Computed values

* Al(NMe2)3 adsorbed on α-quartz SiO2(0001) with 9.7 geminal silanols per nm², molecularly adsorbed at 0.70 per nm²: r2SCAN+rVV10 (remark: at best metastable, as a reacted form is lower in r2SCAN+rVV10) shortest nonbonded distance from adsorbate H to surface O 2.54 Å